Q: What does r2SCAN meta-GGA give for tetragonal TiRhPtSn [I-4m2, no. 119]?
A: The mean atomic volume is 16.0 Å³ per atom.